Computed values

With r2SCAN, we obtain for a Ge vacancy near the interface of SiO2 on relaxed Si0.75Ge0.25(001) (7.9 Å into Si0.75Ge0.25 from interface no. 1, site having 1 Ge and 3 Si atoms as bonding partners) (remark: one site in one model; one charge is only metastable; not converged with the cell's size; the same calculation in HSE06 missed its lab check) a thermodynamic charge-state transition energy (-2/-3) from the valence band top of Si0.75Ge0.25 of 1.09 eV.
Calculations on a Si vacancy with added 2 H near the interface of HfO2/SiO2 on Si0.75Ge0.25(001) strained to Si (3.1 Å into the Si0.75Ge0.25 from interface 1, the upper (001) face of Si0.75Ge0.25 against SiO2) with r2SCAN (remark: one site in one model; one charge is only metastable; the same calculation in HSE06 missed its lab check) yield a thermodynamic charge-state transition energy (-1/-2) from the valence band top of Si0.75Ge0.25 of 0.76 eV.